Calculated properties

clean (10-10)-oriented AlN surface, surface Al atom (bonded to 3 N, and to F of the adsorbate; 0.1 Å below the adsorbate-free surface's top heavy atom) beside intact adsorbed octafluorocyclobutane, coverage = 1.08/nm2 by PBEsol ΔSCF on r²SCAN+rVV10 geometries (remark: its lab check passed, but had no case like this) → Al 2p3/2 relative binding energy (substrate line set to zero) 0.85 eV